Computed values

Calculations on Co6Zn5Ge (space group P2/m) with r2SCAN yield a Co 3d PDOS per atom integrated over occupied states of 7.9, a centre of gravity of the occupied Co 3d states with respect to the Fermi energy of -2.52 eV, a Zn 3d PDOS per atom integrated over occupied states of 10, a centre of gravity of the occupied Zn 3d states with respect to the Fermi energy of -7.71 eV, a Ge 4s PDOS per atom integrated over occupied states of 1.6 and a centre of gravity of the occupied Ge 4s states with respect to the Fermi energy of -10.01 eV. Calculations on Pd14AgSn (space group P4/mmm) with r2SCAN yield a Pd 4d PDOS per atom integrated over occupied states of 9.3, a centre of gravity of the occupied Pd 4d states with respect to the Fermi energy of -2.44 eV, an Ag 4d PDOS per atom integrated over occupied states of 9.8, a centre of gravity of the occupied Ag 4d states with respect to the Fermi energy of -4.22 eV, a Sn 5s PDOS per atom integrated over occupied states of 1.3 and a centre of gravity of the occupied Sn 5s states with respect to the Fermi energy of -8.25 eV. With r2SCAN, we obtain for Nb12ZnGa3 (space group Pmmm) a Ga 4p PDOS per atom integrated over occupied states of 2.3 and a centre of gravity of the occupied Ga 4p states with respect to the Fermi energy of -2.74 eV. With r2SCAN, we obtain for Nb6PdSn (space group Cmmm) a Sn 5p PDOS per atom integrated over occupied states of 2.9 and a centre of gravity of the occupied Sn 5p states with respect to the Fermi energy of -3.37 eV. With r2SCAN+U, we obtain for BaDyFe4O7 (space group P1) an O 2p PDOS per atom integrated over occupied states of 5.2 and an O 2p-band center vs. VBM (occupied states) of -4.08 eV. With r2SCAN, we obtain for Th3PuN6 (space group P-1) a Pu 5f PDOS per atom integrated over occupied states of 4.9, a Pu 5f-band center vs. VBM (occupied states) of -1.46 eV, a N 2p PDOS per atom integrated over occupied states of 3.8 and a N 2p-band center vs. VBM (occupied states) of -2.15 eV. With r2SCAN, we obtain for Ni2AuAl (space group P4/mmm) a Ni 3d PDOS per atom integrated over occupied states of 8.9, a centre of gravity of the occupied Ni 3d states with respect to the Fermi energy of -1.52 eV, an Au 5d PDOS per atom integrated over occupied states of 9.6, a centre of gravity of the occupied Au 5d states with respect to the Fermi energy of -5.65 eV, an Al 3p PDOS per atom integrated over occupied states of 2.4 and a centre of gravity of the occupied Al 3p states with respect to the Fermi energy of -4.51 eV. Calculations on ScPtSn (space group P-62c) with r2SCAN yield a Sn 5p PDOS per atom integrated over occupied states of 3.0 and a centre of gravity of the occupied Sn 5p states with respect to the Fermi energy of -3.51 eV. Calculations on BaNi2Ga2 (space group Fddd) with r2SCAN yield a Ga 4p PDOS per atom integrated over occupied states of 2.5 and a centre of gravity of the occupied Ga 4p states with respect to the Fermi energy of -2.45 eV. With r2SCAN, we obtain for La2Ni9Zn (space group Cmmm) a La 5d PDOS per atom integrated over occupied states of 2.6, a centre of gravity of the occupied La 5d states with respect to the Fermi energy of -2.86 eV, a La 4f PDOS per atom integrated over occupied states of 0.3, a centre of gravity of the occupied La 4f states with respect to the Fermi energy of -1.80 eV, a Ni 3d PDOS per atom integrated over occupied states of 8.9 and a centre of gravity of the occupied Ni 3d states with respect to the Fermi energy of -1.78 eV. Calculations on CaScSb (space group P4/nmm) with r2SCAN+rVV10 yield a Sc 3d PDOS per atom integrated over occupied states of 2.0, a centre of gravity of the occupied Sc 3d states with respect to the Fermi energy of -1.12 eV, a Sb 5s PDOS per atom integrated over occupied states of 1.7, a centre of gravity of the occupied Sb 5s states with respect to the Fermi energy of -9.66 eV, a Sb 5p PDOS per atom integrated over occupied states of 4.5 and a centre of gravity of the occupied Sb 5p states with respect to the Fermi energy of -2.85 eV. Calculations on Ba3Cr2NbO9 (space group P-3m1) with r2SCAN+U yield an O 2p PDOS per atom integrated over occupied states of 5.1 and a centre of gravity of the occupied O 2p states with respect to the Fermi energy of -2.84 eV.